First-principles data

La2PtSe in P63/mmc, (11-20) surface, 6.2 Å film / HSE06 hybrid DFT / calculated smallest direct gap 0.349 eV